First-principles data

HSE06 run on O-vacancy defect close to the Al2O3 (amorphous)/ZnO(11-20) heterointerface, at a depth of 3.5 Å in amorphous Al2O3 from interface 2, 3-fold coordinated by Al (remark: one site in one model; shallow levels aren't counted; a nearby site is lower; a lower state of another sort isn't counted; a lower structure may be missing) finished: stable charge across the gap of ZnO = 2 e